First-principles data

compound & theory & log10(contact resistivity in ohm-cm²) \\
\hline
In substituting for Si in plane 3 (site 2, 4 Si neighbors) at the a-Ti$_{0.50}$Si$_{0.50}$/Si interface, sample 3 & a tunnelling model on r2SCAN (VASP, relaxed) & -8.96 \\
B substituting for Si in plane 3 (site 2, 4 Si neighbors) at the a-Ti$_{0.33}$Si$_{0.67}$/Si interface, sample 3 & a tunnelling model on r2SCAN (VASP, relaxed) & -9.44 \\